Calculations on thermal ALD of CuAl on Al/Cu-terminated η2-CuAl(001) (axes b < c < a) from [CuCl]3, then AlCl3, then H2 (doses: 10 Pa for 2 s then 100 Pa for 10 s then 100 Pa for 10 s, with 5 s purges) with a mean-field microkinetic model on optB88-vdW//rev-vdW-DF2 (worse than guessing on published processes) (remark: this model missed its lab check; growth may be false or begin too cold, as the functionals may put it too far downhill; growth from the precursor alone may be false; saturation is unsure, as dense layers rebuild the surface; self-limited growth, off the film's composition) yield a net Al loading per cycle at T = 300 °C of 0.00 atoms/nm², a net Cu loading per cycle at T = 300 °C of 2.4 atoms/nm², a net Al loading per cycle at T = 400 °C of 0.00 atoms/nm² and a net Cu loading per cycle at T = 400 °C of 2.7 atoms/nm². With r2SCAN+rVV10, we obtain for polar orthorhombic (Pca21) Hf0.5Zr0.5O2 with Ti on 12.5% of the cation sites (clamped to the polar phase's (111) plane at +2% biaxial strain, in its own lowest orientation, one quasi-random Hf14Zr14Ti4O64 cell) (remark: not checked against measurements) an energy relative to the polar orthorhombic Pca2_1 film of 0.0 meV per formula unit.